Simulation summary

- CuNi4Nd (space group #65), +1.5% equibiaxial strain in (001), other strain components zero: DFT (PBEsol) (remark: doubtful: the cells may be in different spin or electronic states, so their differences needn't come from the stated change) distance from neodymium to the closest atom in its first coordination shell 2.788 Å